r²SCAN predicts that the monoclinic H3KO8S2 (011) surface in P21/c, No. 14 (terminated by H over 2 O and H) has a surface energy of 0.14 J/m².